Q: What does r²SCAN give for LiY2CuSe4 (space group P3m1)?
A: The formation energy is -1.68 eV per atom.

Task: estimate the optB86b-vdW result for TlBiF4 (space group Pmc21).
Answer: formation energy -2.28 eV per atom

Task: estimate the r²SCAN result for cobalt zinc germanide (CoZnGe2) (space group P42/mnm, tetragonal).
Answer: formation energy 0.11 eV per atom

Task: estimate the r²SCAN+rVV10 result for lutetium tantalum carbide (Lu2TaC2) (space group R-3m, rhombohedral).
Answer: formation energy -0.66 eV per atom

Q: What does r²SCAN give for thallium(III) oxide (space group Fdd2, orthorhombic) (spin-restricted)?
A: The formation energy is -0.70 eV per atom.
When Tl2O3 (Ia-3) is measured, the formation enthalpy is -390.6 kJ/mol (298 K).

Q: What does r²SCAN give for ordered Zr1.5Ti0.5Cu (space group P4mm, tetragonal)?
A: The formation energy is -0.11 eV per atom.

Q: What does r²SCAN+rVV10 give for tantalum nickel selenide (Ta3Ni5Se) (space group P4/nmm, tetragonal)?
A: The formation energy is -0.34 eV per atom.

Task: estimate the PBE result for calcium bismuth vanadium oxide (Ca2BiVO6) (space group Cmc21, orthorhombic).
Answer: formation energy -2.50 eV per atom

Q: What does PBE give for SmPd2O4 (space group I41/a)?
A: The formation energy is -1.57 eV per atom.

Q: What does r²SCAN give for europium gadolinium nitride (EuGdN2) (space group P4/mmm, tetragonal)?
A: The formation energy is -1.43 eV per atom.

Task: estimate the PBE result for zirconium iridium platinum boride (Zr2Ir2Pt4B) (space group I4/mmm, tetragonal).
Answer: formation energy -0.80 eV per atom

Task: estimate the PBE result for erbium tantalum boride (ErTa2B6) (space group P6/mmm, hexagonal).
Answer: formation energy -0.74 eV per atom